First-principles data

Calculations on a surface W atom (bonded to 10 W, and to Cl and Hf of the adsorbate; 0.1 Å above the adsorbate-free surface's top heavy atom; one of 3 alike) beside the adsorbed product of the step HfCl4 → HfCl3* + Cl* on bare W(110) (coverage 0.88 per nm²) with r2SCAN+rVV10 (remark: the product may have lower forms) yield a shortest bond length W-W of 2.71 Å, a longest bond length W-W of 3.25 Å, a bond length W-Cl (to the adsorbate) of 2.59 Å and a bond length W-Hf (to the adsorbate) of 3.08 Å.